Simulation summary

Formula; Space group; Case; Theory; Remark; ΔHf [eV per atom]; measured
Rb₂SeBr₆; Fm-3m, no. 225; -; DFT-PBE; doubtful: it includes the strain energy of another functional's geometry; -1.02; -
MgZnSc₄O₈ (magnesium zinc scandium oxide); F-43m, no. 216; -; DFT-PBEsol; -; -3.19; -
CdSiN₂; P-6m2, no. 187; -; DFT-PBEsol; -; 0.57; -
2H-silicon carbide; P6₃mc, no. 186; wurtzite starting geometry; DFT-PBE; doubtful: it includes the strain energy of another functional's geometry; -0.32; SiC (3C, F-43m): formation enthalpy -62.7 kJ/mol, or -0.325 eV/atom (298 K)
HfTiGe2Si2; F222; -; DFT-PBEsol; -; -0.55; -
Sr₂RuO₂S₂; I4/mmm, no. 139; -; DFT-PBEsol; -; -1.73; -
LaMnGe₂ (lanthanum manganese germanide); I4₁/amd, no. 141; -; DFT-PBE; -; -0.49; -
antimony(III) telluride; R-3m, no. 166; -; MACE-MPA-0 (machine-learned potential); doubtful: it includes the strain energy of another functional's geometry; -0.15; formation enthalpy -56.49 kJ/mol (273 K, metal solution calorimetry)
Ti₂HfMoSi₄ (titanium hafnium molybdenum silicide); Pmm2, no. 25; -; DFT-PBE; -; -0.39; -
RuIr₂NbO₈ (ruthenium iridium niobium oxide); Cmm2, no. 35; -; revPBE; doubtful: it includes the strain energy of another functional's geometry; -1.23; -
Co₂PtNi intermetallic; P4/mmm, no. 123; -; DFT-PBEsol; -; -0.06; -
WAl2NbCo8; P3m1; -; PET-OMat-S (machine-learned potential); -; -0.16; -